First-principles data

ZnInGeAs3 (Cm) / r2SCAN+rVV10 / shear modulus: 36 GPa / Young's modulus: 92 GPa